We ran r²SCAN on BaNbF₇ (P2₁/m) and found that its mean on-site force constant Φii of Ba is 95 N/m, its mean on-site force constant Φii of Nb is 691 N/m and its mean on-site force constant Φii of F is 137 N/m.
We ran HSE06 + spin-orbit coupling on electrons in Mg5TeSe4 (I-4m2) and found that its maximum S²σ/τ at 300 K is 1.9 ×10¹⁰ W/(m K² s), its maximum S²σ/τ at 600 K is 5.1 ×10¹⁰ W/(m K² s) and its maximum S²σ/τ at 900 K is 8.8 ×10¹⁰ W/(m K² s).
When SrTa2O6 (Pnma) (at 600 K) is calculated with r²SCAN, the median velocity of phonons carrying heat along the best-conducting direction is 2.3 km s⁻¹ and the median heat-carrier lifetime in the most thermally conductive direction is 2.3 ps.
We ran r²SCAN + spin-orbit coupling on Janus SnSeS (P3m1) (remark: The undoped crystal's own electrons and holes change the coefficient by 10 μV/K or more up to 10¹⁸ per cm³ at 900 K, and the second set's often at heavier doping and lower temperature too. Those values hang on the gap, and on giving electrons and holes the same relaxation time. r2SCAN usually makes a gap too narrow. HSE06 gives these bands a gap of 1.48 eV) and found that its Seebeck coefficient Sa of the undoped material at 600 K is -552 uV/K, its Seebeck coefficient Sa of the undoped material at 900 K is -439 uV/K, its intrinsic c-axis thermopower at 600 K is -672 uV/K and its intrinsic c-axis thermopower at 900 K is -339 uV/K.